{"formula": "α-quartz SiO2(0001) with 9.7 F per nm²", "case": "etch step (*O)2SiF2 + COF2(g) → (*O)SiF3 + *OCOF (COF2 breaking the Si-O back bond), 1.44 nm² cell", "xc": "transition-state theory on HSE06-D3(BJ)//r2SCAN+rVV10 with a CCSD(T) cluster correction", "remark": "r2SCAN+rVV10 missed its lab check on barriers", "log₁₀[r(1 Torr, 25 °C)/s⁻¹] for reaction from the gas phase (r per free site)": -39.9, "log₁₀[r(1 Torr, 250 °C)/s⁻¹] for reaction from the gas phase (r per free site)": -22.7, "log₁₀[r(1 Torr, 600 °C)/s⁻¹] for reaction from the gas phase (r per free site)": -13.3, "log10(k/s⁻¹) for barrier crossing from the adsorbed state at 25 °C": -32.3, "log10(k/s⁻¹) for barrier crossing from the adsorbed state at 250 °C": -14.0}
{"formula": "clean Si(001)-2×1", "case": "reaction C2H2(g) → C2H2* (addition to dangling bonds; one C atom bonds to each site) at neighbouring atoms of two dimers in one row (bare Si and bare Si), 2.36 nm² cell", "xc": "transition-state theory on HSE06-D3(BJ)//r2SCAN+rVV10", "remark": "r2SCAN+rVV10 missed its lab check on barriers; a barrierless path may exist; a higher saddle may lie on the way; a state with two lone dangling bonds may have a lower, spin-polarized form; other bonds change too; the saddle may be that of another motion", "log10 of the gas-surface reaction rate in s⁻¹ per free site at a reactant gas pressure of 1 Torr and 800 °C": 4.6, "log10 of the gas-surface reaction rate in s⁻¹ per free site at a reactant gas pressure of 1 Torr and 1000 °C": 4.4, "log10 of the rate constant in s⁻¹ from the start of the path at 400 °C": 8.0, "log10 of the rate constant in s⁻¹ from the start of the path at 600 °C": 9.3, "log10 of the rate constant in s⁻¹ from the start of the path at 800 °C": 10.2, "log10 of the rate constant in s⁻¹ from the start of the path at 1000 °C": 10.8}